Simulation summary

When ZrZn (Pm-3m) is calculated with HSE (remark: doubtful), the theoretical lowest direct bandgap is 0.628 eV.

When MgAl5 (P1) is calculated with GGA-PBEsol, the density of states within about 0.2 eV of the Fermi energy is 0.401 states/eV per atom, the direction-averaged Drude plasma frequency is 10.10 eV and the orientation-averaged ρλ product is 6.375 10⁻¹⁶ Ω m².

We ran r²SCAN on Hf2AlC MAX phase and found that its volume is 17 A^3/atom.

We ran PET-OMat-S (machine-learned potential) on hexagonal MgTi4SnC2 (P-6m2) and found that its lowest zone-center optical phonon frequency (negative if imaginary) is 71.92 cm^-1.

When SiSnO4 (P21/c) is calculated with GGA-PBEsol, the bulk modulus is 225 GPa.

We ran r²SCAN on tetragonal Ta4Pt (I4/m) and found that its formation energy from the elements is -0.3 eV/atom.

We ran GGA-PBEsol on KSrMgIn (F-43m) and found that its density of states within about 0.2 eV of the Fermi energy is 0.913 states/eV per atom, its mean carrier speed at the Fermi energy is 4.394 10⁵ m/s, its Voigt–Reuss–Hill shear modulus is 7.59 GPa, its Hill Young's modulus E_H is 20.04 GPa, its second-order elastic constant C11 is 20.58 GPa and its second-order elastic constant C12 is 17.65 GPa.

When orthorhombic VMoP2 (Pmm2) (superlattice with a 1 + 1 repeat) is calculated with r²SCAN, the average bond length from V to its 6 closest atoms is 2.397 angstrom.